Calculated properties

[DFT-PBEsol] cubic caesium hexafluorosilicate in Fm-3m: formation energy per atom = -3.18 eV atom⁻¹; vs lab value: formation enthalpy -3.226 eV/atom (298 K)
[DFT-PBE] (10-10) hexagonal PtPdSi surface in P-62m, 16.8 Å slab: average nearest-neighbor distance = 2.438 Å, distance between the top and bottom atomic planes of the slab = 15.29 Å, shortest interatomic distance = 2.351 Å
[DFT-r2SCAN] rhombohedral Bi2MnAlO6 in R3 (remark: doubtful): DOS near EF (about ±0.4 eV) = 0.220 states/eV per atom, electron spin polarization in an energy window around EF = 100 %
[HSEsol] monoclinic LiCrF4 in P2/m: maximum spin magnetic moment on a single atom = 2.390 Bohr magnetons